{"formula": "zinc blende SiC", "case": "under biaxial strain of -2% in the (001) plane", "xc": "GW (G0W0 from LDA)", "calculated band gap [eV]": 2.07, "expt.": "unstrained SiC (3C, F-43m): band gap 2.36 eV (approximate)"}
{"formula": "Hf4ZrN5", "sg": "I4/mmm", "case": "under biaxial strain of +2% in the (001) plane", "xc": "DFT (PBEsol)", "density of states within about 0.2 eV of the Fermi energy [states/eV per atom]": 0.318, "strain energy [meV per atom]": 17.37, "average of the two in-plane principal stresses (tension taken as positive) [GPa]": 11.98}
{"formula": "FePtNi2", "sg": "P-6m2", "case": "uniaxially strained by -1.2% along [1-100]", "xc": "EAM (force field)", "cell volume per atom [Å3/atom]": 11.8}
{"formula": "In2NP", "sg": "P-4m2", "xc": "DFT (PBE)", "isotropic shear modulus μ (Hill approximation) [GPa]": 35.57, "Hill Young's modulus EH [GPa]": 93.16, "elastic modulus C11 [GPa]": 141.5, "elastic modulus C12 [GPa]": 39.92, "elastic modulus C13 [GPa]": 65.45, "elastic modulus C33 [GPa]": 109.4}
{"formula": "Mo2Ru3", "sg": "R-3m", "case": "+2% biaxial strain in the (10-10) plane, other dimensions held", "xc": "DFT (PBE)", "density of states within about 0.2 eV of the Fermi energy [states/eV per atom]": 1.292, "average of the two in-plane principal stresses (tension taken as positive) [GPa]": 11.56}
{"formula": "Sr4Bi2PN", "sg": "Amm2", "xc": "MACE-MPA-0 (machine-learned potential)", "remark": "without LO-TO splitting", "highest optical phonon frequency at Γ [cm^-1]": 344}
{"formula": "AuAgIn8", "sg": "C222", "xc": "MACE-MPA-0 (machine-learned potential)", "isotropic shear modulus μ (Hill approximation) [GPa]": 4.79, "Hill Young's modulus EH [GPa]": 13.83, "Voigt-Reuss-Hill Poisson ratio ν_VRH": 0.442, "speed of sound (longitudinal, polycrystalline) [km/s]": 2.425, "S-wave velocity of the polycrystalline material [km/s]": 0.780, "Debye temperature derived from elastic moduli [K]": 89.47}
{"formula": "In2PAs", "sg": "P-4m2", "case": "+3% (001) biaxial strain, out-of-plane dimension fixed", "xc": "PET-OMAD-S (machine-learned potential)", "strain energy [meV per atom]": 18.13, "average of the two in-plane principal stresses (tension taken as positive) [GPa]": 3.387}